NiSi (Pnma), free-standing 1.19 nm diameter [100] nanowire, 48 atoms per repeat, as Ni24Si24, 300 K, current along the wire | DFT (r2SCAN) (remark: not checked against measurements) | ballistic quantum conductance at ΔEF = -0.2 eV: 4.38 G₀ | ballistic quantum conductance at ΔEF = -0.1 eV: 4.65 G₀ | ballistic quantum conductance at ΔEF = +0.1 eV: 4.07 G₀ | ballistic quantum conductance at ΔEF = +0.2 eV: 4.95 G₀
clean (110) surface of NiAl, O atom (in C5CrO5; bonded to C; one of 4 alike) of reacted Cr(CO)6 (split into C5CrO5 (on Al and Ni) and CO (on Ni)), areal coverage of 1.08 per square nanometer | RPBE ΔSCF on r²SCAN+rVV10 geometries (remark: its lab check passed, but had no case like this; other products may be lower) | O 1s BE (vs. EF, one-point calibration to experiment): 531.87 eV